Calculated properties

A neutral vacancy on the Ni sublattice in Ta4Ni2Pt3 (Imm2) (Ni-rich growth conditions) was studied in DFT-r2SCAN, where its defect formation energy equals 1.60 eV.